Simulation summary

| Crystal | Symmetry | Theory | Result |
|---|---|---|---|
| LiTlCaO₃ | #12 | r2SCAN, of the electrons alone | n 2.120; double refraction 0.152 |
| La₂CoAlO₆ | #148 | r2SCAN+U, of the electrons alone, at long wavelengths | n 2.280; double refraction 0.022 |
| HgIn2NbF6 | R-3 | r2SCAN+rVV10 | smallest principal plasma frequency ħω_p 0.93 eV; flat-surface solar absorptance 45 %; −Re(ε)/Im(ε) at a wavelength of 633 nm 1.68; 633 nm reflectivity 58 % |
| Zn₄Sb₂S₇ | #8 | HSE06 | calculated E_gap 2.25 eV |
| Mg2Al2Se4S | P-3m1 | PBEsol, with HSE06's band energies | basal-plane μp 39 cm2/V·s; ρ_acoustic/ρ_total for holes, to the nearest 5% 0.0 % |
| Sr3O(O2)2 | Immm | r2SCAN | calculated E_gap 3.83 eV |
| KAsF₆ | #2 | r2SCAN+rVV10 | energy relative to the most stable decomposition products 27 meV per atom |
| defect chalcopyrite ZnIn₂Te₄ | - | PBEsol, of the electrons alone | n 3.289; double refraction 0.074 |